Calculated properties

Formula	Space group	System	Method	Result
(100)-oriented Au2 Ga1 La1 Sn1 surface	P4/nmm	9.1 Å film	DFT (PBEsol)	surface energy σ 1.07 J/m2
(110)-oriented Ag1 Al1 Cu2 surface	P4mm	4.3 Å film	GAM	calculated E<sub>g</sub> 0.00 eV
Ta4NbN5	Cm	V substituting for Ta (site 3 of 4), 1 in 12	DFT (PBEsol)	substitution energy E<sub>sub</sub> 0.23 eV
Zr3Ti3CoSe2	P-62m	-	HSE06 hybrid DFT	calculated E<sub>g</sub> 0.00 eV
ScPdIn2	Cmcm	(001) surface, 7.3 Å film	DFT (PBEsol)	electronic DOS in a window of about ±0.2 eV centered on the Fermi energy 0.679 states/eV per atom
(100)-oriented Co4 Ni2 Ru1 surface	I4mm	3.8 Å film	PET-OMat-S (machine-learned potential)	surface energy σ 2.46 J/m2
Mo3 Nb2	P4/mmm	-	DFT (PBEsol)	electronic DOS in a window of about ±0.2 eV centered on the Fermi energy 0.604 states/eV per atom; arithmetic mean of the Voigt and Reuss shear moduli 100.2 GPa; Young's modulus E in the Hill approximation 264.2 GPa; elastic stiffness coefficient c<sub>11</sub> 431.0 GPa; elastic stiffness coefficient c<sub>12</sub> 141.7 GPa; elastic stiffness coefficient c<sub>13</sub> 151.6 GPa
Co2Pt2Cu	Imm2	-	HISS	magnetization M 0.92 Bohr magnetons per atom